First-principles data

r2SCAN run on oxygen interstitial in the asymmetric 61.9° (1 -5 5)/(-7 -1 1) coincidence boundary (Σ17) of bcc molybdenum, site at rank 57 of 60 in descending stability according to a machine-learned interatomic potential, solute atoms per area 0.71 nm⁻² (remark: not checked against measurements) finished: segregation energy, E_seg = E(segregated) − E(most stable site in bulk Mo) = -0.53 eV